[r2SCAN+U+rVV10] PtCu2Y2SrBa2O10 (C2/m, No. 12): density ρ = 6.82 g/cm^3, signed distance to the hull of all other phases (positive above) = -8 meV/atom
[DFT-r2SCAN] SnPd7 (Fm-3m, No. 225): density ρ = 11.57 g/cm^3, signed distance to the hull of all other phases (positive above) = 10 meV/atom, cohesion energy = 4.24 eV per atom, DOS at the Fermi level = 1.03 per eV per atom
[DFT-r2SCAN] HfCuNaSe3 (Pnma, No. 62): density ρ = 6.27 g/cm^3, signed distance to the hull of all other phases (positive above) = -21 meV/atom, cohesion energy = 4.40 eV per atom
[optB86b-vdW] Y3C2 (P-3m1, No. 164): density ρ = 4.71 g/cm^3, signed distance to the hull of all other phases (positive above) = 10 meV/atom, DOS at the Fermi level = 0.45 per eV per atom
[DFT-PBEsol] Al2PtLi (Fm-3m, No. 225): density ρ = 7.73 g/cm^3, signed distance to the hull of all other phases (positive above) = -17 meV/atom, DOS at the Fermi level = 0.24 per eV per atom
[DFT-r2SCAN] NbTa2Ti2C5 (R3m, No. 160): density ρ = 9.41 g/cm^3, cohesion energy = 7.79 eV per atom, DOS at the Fermi level = 0.29 per eV per atom
[DFT-r2SCAN] HfRb2F6 (P-3m1, No. 164): density ρ = 4.99 g/cm^3, signed distance to the hull of all other phases (positive above) = -20 meV/atom, cohesion energy = 5.16 eV per atom
[DFT-r2SCAN] Be2BaP2 (I4/mmm, No. 139): density ρ = 3.99 g/cm^3, signed distance to the hull of all other phases (positive above) = -163 meV/atom, cohesion energy = 4.14 eV per atom